Task: estimate the HSE12 result for a germanium dopant on a gallium site in La₂Cu₂Ga [P4/mbm, #127] (1-in-6 replacement).
Answer: density of states within about 0.4 eV of the Fermi level 0.491 states/eV per atom